SrAgSCl (space group P4/nmm, No. 129) by PBEsol -> formation energy from the elements -1.4 eV per atom
MoCuAl4 (space group I4/mmm, No. 139) by LDA -> near-Fermi-level density of states (DOS, window half-width ≈ 0.2 eV) 0.159 states/eV per atom
MgZnYSi2 (space group Pmmm, No. 47) by PET-MAD-S 1.6 (machine-learned potential) -> average volume per atom 18 Å3/atom
HfZrSe2Te2 (space group P3m1, No. 156) by r2SCAN+rVV10 -> near-Fermi-level density of states (DOS, window half-width ≈ 0.2 eV) 0.104 states/eV per atom
ZrMn2S6 (space group P-3m1, No. 164) by LDA -> highest spin moment of any atom 2.885 μ_B
SnSi3 (space group R3m, No. 160) by HSE06 -> average volume per atom 23 Å3/atom
Zr2Al3 (space group Fdd2, No. 43) by PBEsol -> average volume per atom 18 Å3/atom
HfZr2B2 (space group C2/m, No. 12) by PET-OMAD-S (machine-learned potential) -> max. Γ phonon freq. (computed cell) 537.5 1/cm